Calculated properties

hexagonal MoSi2, lead-for-silicon substitution, 1/18 substitution by hybrid DFT (HSE06) (remark: doubtful: it includes the strain energy of another functional's geometry) -> substitution energy 3.87 eV
Al3Cu2 [#164], cadmium-for-copper substitution, 1/12 substitution by hybrid DFT (HSE06) -> substitution energy 2.01 eV
Cu2MgBa [#166], silver-for-magnesium substitution, 1/8 substitution by hybrid DFT (HSE06) -> substitution energy -0.06 eV
CdAs2 [I4122], Pd substituting for Cd, 1 in 16 by DFT (r2SCAN) -> substitution energy 1.00 eV
RhMn4Ta [#216], titanium-for-manganese substitution, 1/16 substitution by DFT (r2SCAN) -> substitution energy -0.34 eV
Sr3CaAl8 [P3m1], Na substituting for Sr (next to 12 Al and 4 Sr), 1 in 9 by WC (remark: doubtful: it includes the strain energy of another functional's geometry) -> substitution energy 0.90 eV
Ga2In6Sr [#123], lead-for-gallium substitution, 1/8 substitution by DFT-PBEsol -> substitution energy 0.48 eV
GaInCa2N2 [#99], tin-for-gallium substitution, 1/4 substitution by DFT (r2SCAN) -> substitution energy 0.68 eV
Ca3TlN [Pm-3m], Pb substituting for Ca, 1 in 24 by PET-MAD-S 1.6 (machine-learned potential) -> substitution energy 0.96 eV
Pb8SSe6Te [#65], chlorine-for-selenium substitution (site 2 of 2), 1/12 substitution by MS-PBEl (remark: doubtful: it includes the strain energy of another functional's geometry) -> substitution energy -0.04 eV
Heusler AlCu2Ti, hafnium-for-titanium substitution, 1/8 substitution by DFT (LDA) -> substitution energy 0.01 eV
HgAg4Ge2S7 [#9], copper-for-silver substitution (site 2 of 4), 1/8 substitution by DFT (r2SCAN) -> substitution energy -0.27 eV
Ir4Si5 [P21/m], Sb substituting for Ir (next to 3 Ir and 7 Si), 1 in 16 by DFT-PBEsol -> substitution energy 4.67 eV
Cu2GeTe3 [Cm], C substituting for Ge, 1 in 5 by DFT-PBEsol -> substitution energy 3.32 eV
Ga3AuCa4 [#25], indium-for-gold substitution, 1/4 substitution by DFT (r2SCAN) -> substitution energy 0.58 eV
Ru2Al3 [I4/mmm], Nb substituting for Ru, 1 in 10 by r2SCAN+SOC (remark: doubtful: it includes the strain energy of another functional's geometry) -> substitution energy 1.79 eV